When H interstitial near the amorphous Al₂O₃/amorphous In₃GaZn₂O₈ interface (0.5 Å into the amorphous In3GaZn2O8 from interface 1, bonded to 1 O at charge +1, bonded to 1 Ga + 1 Zn at charge -1) is calculated with r²SCAN (remark: one site in one model; shallow levels aren't counted), the thermodynamically stable charge state for all Fermi levels in the gap of amorphous In₃GaZn₂O₈ is 1 e.
We ran HISS on an O vacancy with added F near the interface of amorphous HfO2 on amorphous In3GaZn2O8 (0.5 Å into the amorphous In3GaZn2O8 from interface 2) (remark: one site in one model; shallow levels aren't counted) and found that its thermodynamically stable charge state for all Fermi levels in the gap of amorphous In₃GaZn₂O₈ is 1 e.